{"formula": "TiRhCu2Ni2", "sg": "Imm2", "xc": "DFT (PBEsol)", "formation energy [eV per atom]": -0.23}
{"formula": "Nb6FePd", "sg": "Pm-3", "xc": "DFT (PBEsol)", "formation energy [eV per atom]": -0.10}
{"formula": "Mn2GaAl", "sg": "P4/mmm", "xc": "optB86b-vdW", "formation energy [eV per atom]": -0.15}
{"formula": "CoZr4N5", "sg": "I4/m", "xc": "HSE06 hybrid DFT", "remark": "not the ground state", "formation energy [eV per atom]": -1.55}